formula, symmetry, theory, energy relative to the composition-weighted average of KCaAs and KCaP in their P4/nmm forms [meV/atom]
K2Ca2AsP, No. 99, DFT (PBEsol), 1.535